Calculated properties

cubic SnAu4Ag (F-43m)
functional: r2SCAN
mean density of states in a window of roughly ±0.2 eV centred on EF: 0.520 states/eV per atom